Nb2VNi (Ama2), -1.6% uniaxial strain along [010] / PET-MAD-S 1.6 (machine-learned potential) / average volume per atom: 15.0 A^3/atom
PdCo7 (#187) / DFT (PBEsol) / E_form: 0.04 eV/atom
GdLa6Se8 (#225) / HSE06 hybrid DFT (remark: without LO-TO splitting) / highest-frequency Γ mode without LO–TO splitting: 185 cm-1
Ga2AgCuS3Te (#8) / HSE06 hybrid DFT (remark: doubtful: two programs disagree under PBEsol) / average volume per atom: 22.2 A^3/atom
PtPdCo6Zr8 (#10) / TM / calculated E_g: 0.00 eV
Hg3AsCl3 (#6) / GAM / average volume per atom: 32.8 A^3/atom
Si2CN4 (#41), uniaxial strain ∥ [010]: +1% / GFN1-xTB (tight binding) / elastic strain energy: 1.016 meV per atom / longitudinal stress in uniaxial tension (+) or compression (−): 2.300 GPa
VFe5Al4 (P4/mmm) / DFT (PBEsol) (remark: without LO-TO splitting) / highest-frequency Γ mode without LO–TO splitting: 391 cm-1